Simulation summary

* amorphous In-Zn oxide (In:Zn = 1:5), O atom (neighbours Zn at 2.00 Å (which has 5 O), Zn at 2.02 Å (5 O), Zn at 2.06 Å (4 O), Zn at 2.17 Å (5 O), In at 2.17 Å (6 O)), defect-free, quenched sample 3: r2SCAN ΔSCF (remark: not checked against measurements; a learned potential made the glass) O 1s chemical shift in binding energy, referenced to the average of all O sites in the defect-free film -0.64 eV
* beta-gallium oxide (C2/m), indium on the gallium site next to zirconium on the gallium site, charge +1, on the Ga site with 6 O at 1.94 to 2.07 Å, atom: O with 2 Ga at 1.88 to 2.12 Å, 1 Zr at 2.13 Å and 1 In at 2.23 Å, 2.1 Å from the defect: r2SCAN ΔSCF (remark: such values missed their lab check) ΔE$_{B}$(O 1s) relative to the same site in the perfect lattice 0.36 eV, O 1s BE shift referenced to the mean over O sites in the pristine host 0.46 eV, initial-state component of the oxygen 1s XPS chemical shift, referenced to the same crystallographic site in the defect-free host 0.37 eV, final-state contribution to the O 1s core-level shift relative to the same site in the perfect crystal -0.01 eV
* hydroxylated m-ZrO$_{2}$($\bar{1}$11) at a bridging OH coverage of 4.5 nm⁻², O atom (bonded to C, and to Zr of the surface; accepting an H bond from O) of intact adsorbed CF3COOH, coverage 0.75 per nm²: PBEsol ΔSCF on r2SCAN+rVV10 geometries (remark: not checked against measurements; at best metastable, as a reacted form is lower; a bond of the surface opens) O 1s binding energy minus that of O bonded to C in gaseous CF$_{3}$COOH -3.32 eV
* amorphous ternary oxide containing indium and zinc in a mole ratio of 2 to 1, O atom (neighbours In at 2.08 Å (which has 5 O), In at 2.09 Å (5 O), In at 2.13 Å (5 O); 2.63 Å from the defect) at an O vacancy holding one H (charge +1; as H on metal; the missing O was bonded to 3 In and 1 Zn; nearest metals In at 2.1 Å, In at 2.2 Å, In at 2.5 Å, Zn at 2.7 Å and In at 3.6 Å): r2SCAN ΔSCF (remark: not checked against measurements; a learned potential made the glass; includes a lasting rearrangement of the glass; without the cell's charged background, about 0.2 eV higher per unit of positive charge) O 1s chemical shift in binding energy, referenced to the average of all O sites in the defect-free film -0.09 eV
* amorphous SiO$_{2}$ with an orthorhombic Hf$_{0.5}$Zr$_{0.5}$O$_{2}$(100) overlayer, O atom (bonded to 1 Si at 1.66 Å, 1 Al at 1.84 Å and 1 Zr at 2.24 Å; bonded to the added Al; 0.1 Å into the orthorhombic Hf0.5Zr0.5O2 from the interface) at an O vacancy with 2 Al in place of Zr and Hf beside it (charge 0; 1.2 Å into the orthorhombic Hf0.5Zr0.5O2 from the interface) in a stack: r2SCAN ΔSCF on HSE06 geometries (remark: atoms' shifts narrowly missed their lab check; one small model of the interface; the alloy is an ordered stand-in) O 1s core-level shift from the average line within undefected orthorhombic-phase Hf$_{0.5}$Zr$_{0.5}$O$_{2}$ 1.30 eV
* a-Al$_{2}$O$_{3}$/a-In$_{3}$GaZn$_{2}$O$_{8}$ stack, O atom (bonded to 1 H at 1.00 Å, 1 Zn at 2.00 Å and 2 In at 2.12 to 2.49 Å; bonded to the added H; 6.6 Å into the amorphous In3GaZn2O8 from the other interface) at W on In's site with added H (charge +3; spin moment 1 μB; 7.0 Å into the amorphous In3GaZn2O8 from the interface) in a stack: r2SCAN ΔSCF on HSE06 geometries (remark: atoms' shifts narrowly missed their lab check; one small model of the interface; the mean of any spin-split line; includes a wider rearrangement of the stack) ΔE$_{B}$(O 1s) relative to the same atom in the defect-free system 2.60 eV
* monoclinic hafnium oxide, titanium interstitial, charge 0, atom: O with 1 Ti at 2.06 Å and 3 Hf at 2.09 to 2.16 Å, 2.1 Å from the defect: r2SCAN ΔSCF (remark: such values missed their lab check; the ground state's spin is unsure) ΔE$_{B}$(O 1s) relative to the same site in the perfect lattice 0.37 eV, O 1s BE shift referenced to the mean over O sites in the pristine host 0.13 eV, initial-state component of the oxygen 1s XPS chemical shift, referenced to the same crystallographic site in the defect-free host 0.52 eV, final-state contribution to the O 1s core-level shift relative to the same site in the perfect crystal -0.15 eV
* HfO2/SiO2 on Si(001), O atom (bonded to 2 Si at 1.62 to 1.64 Å with an angle of 149°; 2.0 Å from the defect's centre; at the Si/SiO2 interface at the channel's lower face) at a Si dangling bond (backed by two Si and one O) with added F (charge 0; 0.1 Å into the amorphous SiO2 from the Si/SiO2 interface at the channel's lower face) in a stack: PBEsol ΔSCF on HSE06 geometries (remark: atoms' shifts narrowly missed their lab check; one small model of the interface) ΔE$_{B}$(O 1s) relative to the same atom in the defect-free system 0.14 eV, initial-state component of the O 1s CLS vs. the same atom in the defect-free cell 0.11 eV, core-hole screening contribution to the O 1s shift with respect to the same atom in the absence of the defect 0.03 eV
* a-InGaZnO (In:Ga:Zn = 3:1:2), O atom (neighbours Zn at 1.95 Å (which has 4 O), In at 2.01 Å (6 O), In at 2.06 Å (6 O); 2.41 Å from the defect) at an O vacancy with one H 3.6 Å away (charge -1; as H on metal; the missing O was bonded to 3 In and 1 Ga; the metals nearest to the vacant site are Zn at 1.5 Å, Ga at 1.6 Å, In at 2.5 Å, Zn at 2.8 Å and Zn at 3.5 Å): HSE06 ΔSCF on r2SCAN geometries (remark: not checked against measurements; a learned potential made the glass; it may ionize in a larger cell; metals trap two of the electrons, and in HSE06 such forms are almost never as stable as charge +1; without the cell's charged background, about 0.2 eV higher per unit of positive charge) O 1s chemical shift in binding energy, referenced to the average of all O sites in the defect-free film -0.99 eV
* hydrogen-passivated Si(111) surface with one H per outermost Si atom, O atom (in C2H2F3O2; bonded to H and C) of reacted CF3COOH (turned into C2H2F3O2 (with H from the slab, on Si)), coverage 0.87 per nm²: r2SCAN ΔSCF on r2SCAN+rVV10 geometries (remark: not checked against measurements; other products may be lower) O 1s binding energy shift relative to O bonded to H and C in gas-phase CF$_{3}$COOH -3.12 eV, O 1s initial-state CLS relative to the O bonded to H and C in the free CF$_{3}$COOH molecule -1.48 eV, O 1s final-state shift referenced to the O bonded to C and H in CF$_{3}$COOH(g) -1.64 eV
* HfO$_{2}$/SiO$_{2}$ on s-Si$_{0.75}$Ge$_{0.25}$(001) (pseudomorphic to Si), O atom (bonded to 2 Si at 1.63 to 1.64 Å with an angle of 143°; 4.3 Å from the defect's centre; 0.6 Å into the amorphous SiO2 from the Si0.75Ge0.25/SiO2 interface at the channel's upper face) at a Si vacancy with added H (charge 0; spin moment 1 μB; 2.7 Å into the Si0.75Ge0.25 from the Si0.75Ge0.25/SiO2 interface at the channel's upper face) in a stack: PBEsol ΔSCF on HSE06 geometries (remark: atoms' shifts narrowly missed their lab check; one small model of the interface; the alloy is an ordered stand-in; the mean of any spin-split line) O 1s XPS peak shift on the binding-energy scale, measured from the mean position inside the defect-free amorphous SiO$_{2}$ covering the top of the channel -0.68 eV
* α-cristobalite SiO2(101) with 4.9 NH2 per nm², O atom (in O2; bonded to O, and to Si of the surface) of reacted O3 (split into H2NO (with NH2 from the slab, with no bond to the surface) and O2 (on Si)), coverage 0.61 per nm²: PBEsol ΔSCF on r2SCAN+rVV10 geometries (remark: not checked against measurements; one of several forms of this termination; the surface is metastable, as it has a lower form; other products may be lower) chemical shift ΔE$_{b}$ of the oxygen 1s binding energy relative to oxygen bonded to oxygen in O$_{3}$ vapour -4.55 eV
* SiO2 on Si0.5Ge0.5(001) strained to Si, O atom (bonded to 2 Si at 1.60 to 1.63 Å with an angle of 143°; 2.6 Å from the defect's centre; 1.3 Å into the Si0.5Ge0.5 from the interface) at interstitial H (charge +1; 1.8 Å into the Si0.5Ge0.5 from the interface) in a stack: r2SCAN ΔSCF on HSE06 geometries (remark: atoms' shifts narrowly missed their lab check; one small model of the interface; the alloy is an ordered stand-in; includes a wider rearrangement of the stack) ΔE$_{B}$(O 1s) relative to the same atom in the defect-free system 0.81 eV
* hydroxylated hexagonal La$_{2}$O$_{3}$(0001) surface at a coverage of 10.0 OH nm⁻², O atom (in CHO2; bonded to C, and to 2 La of the surface; accepting an H bond from O) of the adsorbed product of the step OH* + HCOOH → O2CH* + H2O, coverage 0.83 per nm²: HSE06 ΔSCF on r2SCAN+rVV10 geometries (remark: not checked against measurements; one of several forms of this termination; the surface is metastable, as it has a lower form; the product may have lower forms; a little less sure, as it converged slowly) O 1s binding energy minus that of O bonded to C in gaseous HCOOH -3.02 eV
* a-InGaZnO (In:Ga:Zn = 2:1:3), O atom (of a hydroxyl; neighbours Zn at 1.97 Å (which has 4 O), Zn at 1.97 Å (4 O), Zn at 2.10 Å (4 O); H at 0.986 Å; 0.99 Å from the defect) at interstitial H (charge +1; as a hydroxyl; nearest metals Zn at 2.4 Å, Zn at 2.5 Å, Zn at 2.6 Å, Ga at 2.9 Å and Zn at 3.2 Å): r2SCAN ΔSCF (remark: a learned potential made the glass; includes a lasting rearrangement of the glass; without the cell's charged background, about 0.2 eV higher per unit of positive charge) O 1s chemical shift in binding energy, referenced to the average of all O sites in the defect-free film 2.05 eV
* bare Cu(100) surface, O atom (bonded to Mo, and to Cu of the surface) of intact adsorbed MoO2Cl2, coverage 0.99 per nm²: RPBE ΔSCF on r2SCAN+rVV10 geometries (remark: not checked against measurements; at best metastable, as a reacted form is lower) O 1s binding energy shift relative to O bonded to Mo in gas-phase MoO$_{2}$Cl$_{2}$ (work function of the adsorbate-free surface added) -3.49 eV
* a-HfO$_{2}$/a-InGaZn$_{4}$O$_{7}$ stack, O atom (bonded to 1 Zn at 1.99 Å and 3 In at 2.13 to 2.40 Å; 4.7 Å from the defect's centre; 4.4 Å into the amorphous InGaZn4O7 from the interface) at an O vacancy with added NH (charge 0; 1.2 Å into the amorphous InGaZn4O7 from the interface) in a stack: HSE06 ΔSCF (remark: atoms' shifts narrowly missed their lab check; one small model of the interface) ΔE$_{B}$(O 1s) relative to the same atom in the defect-free system 0.06 eV
* a-InGaZnO (In:Ga:Zn = 10:1:1), O atom (neighbours Ga at 1.86 Å (which has 4 O), In at 2.03 Å (5 O), In at 2.10 Å (6 O)), defect-free, quenched sample 7: r2SCAN ΔSCF (remark: not checked against measurements; a learned potential made the glass) O 1s chemical shift in binding energy, referenced to the average of all O sites in the defect-free film 0.18 eV
* amorphous ternary oxide containing gallium and zinc in a mole ratio of 1 to 5, O atom (neighbours Zn at 1.92 Å (which has 4 O), Zn at 1.92 Å (3 O), Zn at 1.99 Å (4 O), Zn at 2.08 Å (4 O)), defect-free, quenched sample 5: HSE06 ΔSCF on r2SCAN geometries (remark: not checked against measurements; a learned potential made the glass) O 1s chemical shift in binding energy, referenced to the average of all O sites in the defect-free film -0.51 eV
* amorphous ternary oxide containing gallium and zinc in a mole ratio of 2 to 1, O atom (neighbours Ga at 1.84 Å (which has 4 O), Ga at 1.87 Å (4 O), Zn at 2.06 Å (2 O); 3.32 Å from the defect) at an O vacancy (charge 0; the missing O was bonded to 2 Ga and 2 Zn; nearest metals Zn at 1.6 Å, Zn at 1.6 Å, Ga at 1.9 Å, Ga at 2.5 Å and Ga at 3.5 Å): LAK ΔSCF on r2SCAN geometries (remark: not checked against measurements; a learned potential made the glass) O 1s chemical shift in binding energy, referenced to the average of all O sites in the defect-free film 0.32 eV
* amorphous ternary oxide containing gallium and zinc in a mole ratio of 1 to 2, O atom (neighbours Zn at 1.86 Å (which has 3 O), Zn at 1.95 Å (4 O), Zn at 1.96 Å (4 O), Zn at 2.08 Å (4 O)), defect-free, quenched sample 6: HSE06 ΔSCF on r2SCAN geometries (remark: not checked against measurements; a learned potential made the glass) O 1s chemical shift in binding energy, referenced to the average of all O sites in the defect-free film -0.21 eV
* amorphous ternary oxide containing gallium and zinc in a mole ratio of 5 to 1, O atom (neighbours Ga at 1.82 Å (which has 4 O), Ga at 1.91 Å (5 O), Ga at 2.01 Å (6 O)), defect-free, quenched sample 7: LAK ΔSCF on r2SCAN geometries (remark: not checked against measurements; a learned potential made the glass) O 1s chemical shift in binding energy, referenced to the average of all O sites in the defect-free film -0.54 eV
* Hf0.5Zr0.5O2/SiO2 on Si(001), O atom (bonded to 1 H at 0.98 Å, 1 Zr at 2.25 Å and 2 Hf at 2.27 Å; bonded to the added H; 4.4 Å into the amorphous Hf0.5Zr0.5O2 from the SiO2/Hf0.5Zr0.5O2 interface nearest the channel's upper face) at interstitial H (charge +1; 4.9 Å into the amorphous Hf0.5Zr0.5O2 from the SiO2/Hf0.5Zr0.5O2 interface nearest the channel's upper face) in a stack: HSE06 ΔSCF (remark: atoms' shifts narrowly missed their lab check; one small model of the interface; a final state kept from drawing electrons into an empty level) ΔE$_{B}$(O 1s) relative to the same atom in the defect-free system 2.30 eV
* amorphous ternary oxide containing indium and gallium in a mole ratio of 2 to 1, O atom (neighbours Ga at 1.81 Å (which has 4 O), Ga at 1.90 Å (4 O), In at 2.13 Å (6 O); 3.4 Å from the defect) at an O vacancy (charge 0; the missing O was bonded to 1 In and 2 Ga; nearest metals In at 1.5 Å, Ga at 1.9 Å, In at 3.2 Å, Ga at 3.2 Å and Ga at 3.4 Å): HSE06 ΔSCF on r2SCAN geometries (remark: not checked against measurements; a learned potential made the glass; includes a lasting rearrangement of the glass) O 1s chemical shift in binding energy, referenced to the average of all O sites in the defect-free film 0.26 eV